DFT results

1T-TiSe2 in P-3m1, sheet, 1 layer
functional: DFT-PBE
mean density of states in a window of roughly ±0.2 eV centred on E<sub>F</sub>: 0.304 states/eV per atom

TiVCN in P4/mmm, No. 123, (110) surface, film thickness 6.2 Å
functional: DFT-PBEsol
mean density of states in a window of roughly ±0.2 eV centred on E<sub>F</sub>: 0.642 states/eV per atom

Hf3TiCN3 in P4mm, (110) surface, 4.5 Å film
functional: DFT-PBE
remark: doubtful
mean density of states in a window of roughly ±0.2 eV centred on E<sub>F</sub>: 0.441 states/eV per atom

LiHg<sub>3</sub>, (0001)-oriented film, about 7 Å thick, with copper in place of the outermost mercury
functional: DFT-r2SCAN
remark: doubtful
mean density of states in a window of roughly ±0.2 eV centred on E<sub>F</sub>: 0.300 states/eV per atom